Computed values

## MoSi2C3 (Cmc21)
HSE06 results
calculated band-gap energy: 0.0 eV

## Zr2FeCoNi2GaAl (Pmm2)
SevenNet-0 (machine-learned potential) results
remark: without LO-TO splitting
highest-frequency Γ mode without LO–TO splitting: 302 cm^-1

## Pt2NiZn (Pmmm), moments aligned ferromagnetically
r²SCAN results
unit-cell edge length a: 2.800 Å
lattice parameter b: 3.531 Å
lattice constant c: 5.552 Å
calculated density: 15.55 g/cm3
mean nearest-neighbour (NN) spacing: 2.640 Å

## Sc2IrNi2Pt (C2/c)
r²SCAN results
average volume per atom: 15 Å^3/atom